Calculated properties

[DFT (LDA)] ordered In₀.₅Ga₀.₅Se (P6₃mc): enthalpy of formation = -0.50 eV/atom
[PBE+U] Ca5Cr5O14 (P-3m1): enthalpy of formation = -2.61 eV/atom
[DFT-PBE] ScBi₂MnO₆ (R3): enthalpy of formation = -1.86 eV/atom
[PBE+D3(BJ)] ordered Mg₀.₇₅Zn₀.₂₅O (Cmmm): enthalpy of formation = -2.55 eV/atom
[r²SCAN+rVV10] GeSi₅C₆ (P3m1): enthalpy of formation = -0.24 eV/atom
[DFT-PBEsol] Fe3CoPdNi7 (Pmm2): enthalpy of formation = -0.05 eV/atom
[DFT (LDA)] TaWO₄ (Cmmm) (remark: doubtful: it includes the strain energy of another functional's geometry): enthalpy of formation = -2.58 eV/atom
[SCAN] Ge₃Si₈C (Cm) (remark: doubtful: it includes the strain energy of another functional's geometry): enthalpy of formation = 0.27 eV/atom
[PET-OMAD-S (machine-learned potential)] Sn3SSeTe (Cm): enthalpy of formation = -0.36 eV/atom
[DFT-PBEsol] Ge2Sb2SeTe4 (Cm): enthalpy of formation = -0.08 eV/atom
[SevenNet-0 (machine-learned potential)] MgSnO2 (Pm): enthalpy of formation = -1.83 eV/atom
[r²SCAN+D3(BJ)] Ga₅SbSe₂Te₇ (P3m1): enthalpy of formation = -0.24 eV/atom